## WTlOI2Br2 [C2/m]
optB86b-vdW results
remark: doubtful: it includes the strain energy of another functional's geometry
energy relative to the composition-weighted average of WTlOBr4 and WTlOI4 in their C2/m forms: 3.720 meV/atom